Relaxed structures from a DFT study of CoCp(CO)2 adsorbed on bare Ti(0001)

They can include metastable forms and reference structures, such as a clean host or a free molecule. Learned potentials proposed many of the starting structures, and made any amorphous part.

A slab (C7CoH5O2Ti64, net moment 10.6 μB), relaxed in r2SCAN+rVV10 with the first 32 atoms held:
79
Lattice="11.7103 0 0 -5.8552 10.1414 0 0 0 28" pbc="T T F"
Ti 0 1.69 5
Ti 2.928 1.69 5
Ti 5.855 1.69 5
Ti 8.783 1.69 5
Ti -1.464 4.226 5
Ti 1.464 4.226 5
Ti 4.391 4.226 5
Ti 7.319 4.226 5
Ti -2.928 6.761 5
Ti 0 6.761 5
Ti 2.928 6.761 5
Ti 5.855 6.761 5
Ti -4.391 9.296 5
Ti -1.464 9.296 5
Ti 1.464 9.296 5
Ti 4.391 9.296 5
Ti 1.464 0.845 7.313
Ti 4.391 0.845 7.313
Ti 7.319 0.845 7.313
Ti 10.246 0.845 7.313
Ti 0 3.381 7.313
Ti 2.928 3.381 7.313
Ti 5.855 3.381 7.313
Ti 8.783 3.381 7.313
Ti -1.464 5.916 7.313
Ti 1.464 5.916 7.313
Ti 4.391 5.916 7.313
Ti 7.319 5.916 7.313
Ti -2.928 8.451 7.313
Ti 0 8.451 7.313
Ti 2.928 8.451 7.313
Ti 5.855 8.451 7.313
Ti 5.683 1.751 9.624
Ti 1.48 9.188 9.623
Ti -0.009 1.609 9.738
Ti 8.896 1.737 9.665
Ti 1.52 4.216 9.705
Ti 4.347 4.291 9.733
Ti -2.956 6.735 9.739
Ti -0.008 6.741 9.713
Ti -4.406 9.312 9.729
Ti 2.893 1.668 9.806
Ti 7.388 4.111 9.758
Ti -1.504 4.232 9.78
Ti 2.974 6.85 9.805
Ti -1.377 9.31 9.805
Ti 4.315 9.261 9.804
Ti 5.964 6.659 9.854
Ti 7.175 1.04 11.655
Ti 0.122 3.346 11.877
Ti 5.877 3.419 11.906
Ti 1.509 5.895 11.872
Ti -1.423 5.959 11.886
Ti -2.974 8.381 11.867
Ti 1.438 0.818 11.985
Ti 10.256 0.753 12.025
Ti 2.993 3.363 11.986
Ti 4.386 5.959 11.968
Ti 0.073 8.408 12.011
Ti 5.892 8.446 11.962
Ti 4.418 0.797 12.05
Ti 7.498 5.606 12.106
Ti 2.828 8.561 12.238
Ti 9.078 3.183 12.311
C 7.33 2.456 13.123
O 0.046 10.075 13.134
C 1.389 9.66 13.17
O 7.38 3.855 13.327
Co 8.544 0.943 13.596
C 0.024 0.538 13.722
C 0.537 2.002 13.683
C -0.756 2.82 13.83
H -5.151 9.977 14.224
H -0.587 3.796 14.302
C 10.375 0.569 14.413
C 9.948 1.956 14.541
H 1.279 2.233 14.46
H 4.361 9.978 15.198
H 9.467 2.341 15.44

A slab (C7CoH5O2Ti64, net moment 9.9 μB), relaxed in r2SCAN+rVV10 with the first 32 atoms held:
79
Lattice="11.7103 0 0 -5.8552 10.1414 0 0 0 28" pbc="T T F"
Ti 0 1.69 5
Ti 2.928 1.69 5
Ti 5.855 1.69 5
Ti 8.783 1.69 5
Ti -1.464 4.226 5
Ti 1.464 4.226 5
Ti 4.391 4.226 5
Ti 7.319 4.226 5
Ti -2.928 6.761 5
Ti 0 6.761 5
Ti 2.928 6.761 5
Ti 5.855 6.761 5
Ti -4.391 9.296 5
Ti -1.464 9.296 5
Ti 1.464 9.296 5
Ti 4.391 9.296 5
Ti 1.464 0.845 7.313
Ti 4.391 0.845 7.313
Ti 7.319 0.845 7.313
Ti 10.246 0.845 7.313
Ti 0 3.381 7.313
Ti 2.928 3.381 7.313
Ti 5.855 3.381 7.313
Ti 8.783 3.381 7.313
Ti -1.464 5.916 7.313
Ti 1.464 5.916 7.313
Ti 4.391 5.916 7.313
Ti 7.319 5.916 7.313
Ti -2.928 8.451 7.313
Ti 0 8.451 7.313
Ti 2.928 8.451 7.313
Ti 5.855 8.451 7.313
Ti 4.324 9.281 9.619
Ti 0.021 1.651 9.687
Ti 5.818 1.693 9.696
Ti 8.692 1.798 9.724
Ti 4.367 4.147 9.721
Ti 5.883 6.598 9.675
Ti 0.049 6.783 9.718
Ti -4.324 9.358 9.665
Ti -1.439 4.129 9.756
Ti 1.471 4.297 9.811
Ti 7.433 4.294 9.811
Ti -3.014 6.848 9.754
Ti 2.962 6.797 9.783
Ti -1.393 9.298 9.772
Ti 1.562 9.293 9.762
Ti 2.8 1.671 9.861
Ti 5.83 8.339 11.69
Ti -1.426 5.933 11.778
Ti 7.238 0.804 11.914
Ti 10.002 0.759 11.863
Ti 4.372 0.938 11.93
Ti 5.94 3.408 11.89
Ti 4.412 5.836 11.884
Ti 0.06 3.343 12.03
Ti 2.929 3.409 11.983
Ti 1.511 6.031 12.042
Ti -2.89 8.532 12
Ti 0.118 8.459 11.974
Ti 8.876 3.382 12.068
Ti 7.379 5.992 12.079
Ti 3.121 8.377 12.197
Ti 1.347 0.776 12.308
O -4.393 7.713 13.147
C -0.286 1.582 13.215
O -1.396 2.434 13.193
C -4.566 9.097 13.231
C 8.318 0.055 13.709
C 1.096 9.507 13.697
Co 5.404 9.773 13.739
C 1.492 8.021 13.812
H 8.34 1.073 14.115
H 0.76 7.332 14.255
C 3.466 9.268 14.289
C 2.846 7.977 14.374
H 0.41 9.843 14.485
H 3.263 7.124 14.89
H 4.167 9.612 15.111

A slab (C7CoH5O2Ti64, net moment 8.2 μB), relaxed in rev-vdW-DF2 with the first 32 atoms held:
79
Lattice="11.6682 0 0 -5.8341 10.1049 0 0 0 27.8992" pbc="T T F"
Ti 0 1.684 4.982
Ti 2.917 1.684 4.982
Ti 5.834 1.684 4.982
Ti 8.751 1.684 4.982
Ti -1.459 4.211 4.982
Ti 1.459 4.211 4.982
Ti 4.375 4.211 4.982
Ti 7.293 4.211 4.982
Ti -2.917 6.737 4.982
Ti 0 6.737 4.982
Ti 2.917 6.737 4.982
Ti 5.834 6.737 4.982
Ti -4.375 9.262 4.982
Ti -1.459 9.262 4.982
Ti 1.459 9.262 4.982
Ti 4.375 9.262 4.982
Ti 1.459 0.842 7.287
Ti 4.375 0.842 7.287
Ti 7.293 0.842 7.287
Ti 10.209 0.842 7.287
Ti 0 3.369 7.287
Ti 2.918 3.369 7.287
Ti 5.834 3.369 7.287
Ti 8.751 3.369 7.287
Ti -1.459 5.895 7.287
Ti 1.459 5.895 7.287
Ti 4.375 5.895 7.287
Ti 7.293 5.895 7.287
Ti -2.917 8.421 7.287
Ti 0 8.421 7.287
Ti 2.918 8.421 7.287
Ti 5.834 8.421 7.287
Ti 4.294 9.226 9.536
Ti 0.062 1.67 9.626
Ti 5.72 1.698 9.626
Ti 8.637 1.799 9.614
Ti 4.335 4.202 9.607
Ti 5.862 6.545 9.611
Ti 0.033 6.748 9.644
Ti -4.336 9.329 9.605
Ti -1.425 4.08 9.683
Ti 1.443 4.27 9.712
Ti 7.43 4.278 9.725
Ti -2.987 6.828 9.698
Ti 2.954 6.771 9.724
Ti 1.552 9.249 9.7
Ti -1.404 9.321 9.69
Ti 2.832 1.625 9.798
Ti 5.799 8.295 11.593
Ti 9.979 0.759 11.698
Ti -1.414 5.872 11.708
Ti 7.206 0.856 11.788
Ti 2.962 3.395 11.836
Ti 5.907 3.43 11.757
Ti 4.405 0.878 11.94
Ti 4.388 5.827 11.851
Ti 1.505 6.003 11.946
Ti 0.088 8.411 11.86
Ti -2.871 8.511 11.917
Ti 0.097 3.315 11.957
Ti 8.852 3.391 12.008
Ti 7.388 5.946 12.022
Ti 3.12 8.372 12.115
Ti 1.357 0.76 12.231
C -0.292 1.544 13.149
O -1.386 2.408 13.115
O -4.359 7.671 13.092
C -4.563 9.046 13.176
C 8.233 0.081 13.6
C 1.019 9.522 13.587
Co 5.339 9.718 13.555
C 1.413 8.032 13.706
H 8.272 1.129 13.954
H 0.66 7.333 14.121
C 3.389 9.259 14.195
C 2.757 7.972 14.297
H 0.328 9.876 14.377
H 3.15 7.125 14.857
H 4.15 9.595 14.974

A slab (C7CoH5O2Ti64, net moment 1.1 μB), relaxed in vdW-DF2 with the first 32 atoms held:
79
Lattice="11.8977 0 0 -5.9488 10.3037 0 0 0 28.448" pbc="T T F"
Ti 0 1.717 5.08
Ti 2.975 1.717 5.08
Ti 5.949 1.717 5.08
Ti 8.924 1.717 5.08
Ti -1.487 4.294 5.08
Ti 1.487 4.294 5.08
Ti 4.461 4.294 5.08
Ti 7.436 4.294 5.08
Ti -2.975 6.869 5.08
Ti 0 6.869 5.08
Ti 2.975 6.869 5.08
Ti 5.949 6.869 5.08
Ti -4.461 9.445 5.08
Ti -1.487 9.445 5.08
Ti 1.487 9.445 5.08
Ti 4.461 9.445 5.08
Ti 1.487 0.859 7.43
Ti 4.461 0.859 7.43
Ti 7.436 0.859 7.43
Ti 10.41 0.859 7.43
Ti 0 3.435 7.43
Ti 2.975 3.435 7.43
Ti 5.949 3.435 7.43
Ti 8.924 3.435 7.43
Ti -1.487 6.011 7.43
Ti 1.487 6.011 7.43
Ti 4.461 6.011 7.43
Ti 7.436 6.011 7.43
Ti -2.975 8.586 7.43
Ti 0 8.586 7.43
Ti 2.975 8.586 7.43
Ti 5.949 8.586 7.43
Ti -0.004 1.639 9.819
Ti 5.825 1.754 9.794
Ti 8.88 1.834 9.831
Ti 1.496 4.3 9.842
Ti 4.409 4.272 9.786
Ti 5.991 6.676 9.801
Ti -4.405 9.487 9.797
Ti 4.364 9.459 9.75
Ti -1.45 4.231 9.86
Ti 7.561 4.338 9.912
Ti -3.031 6.945 9.883
Ti 0.032 6.911 9.853
Ti 3.06 6.914 9.892
Ti 1.592 9.398 9.933
Ti -1.388 9.488 9.9
Ti 2.852 1.651 9.98
Ti 5.876 8.453 11.848
Ti 7.308 0.925 11.986
Ti 6.012 3.514 11.985
Ti -1.438 6.024 11.964
Ti 10.081 0.712 12.088
Ti 4.47 0.904 12.143
Ti 0.093 3.391 12.116
Ti 3.01 3.439 12.061
Ti 4.501 5.913 12.054
Ti 1.534 6.017 12.066
Ti -2.911 8.675 12.148
Ti 9.038 3.485 12.225
Ti 0.105 8.598 12.17
Ti 7.535 6.063 12.257
Ti 3.139 8.393 12.426
Ti 1.369 0.762 12.455
O -4.443 7.824 13.34
C -0.276 1.627 13.357
O -1.386 2.502 13.367
C -4.64 9.221 13.426
C 0.994 9.926 13.919
Co 5.482 9.935 13.911
C 8.298 0.36 13.957
C 1.399 8.461 14.154
H 8.286 1.355 14.405
C 3.375 9.728 14.524
H 6.195 -0.001 14.626
H 0.669 7.761 14.566
C 2.75 8.445 14.687
H 3.187 7.614 15.223
H 4.097 10.084 15.297
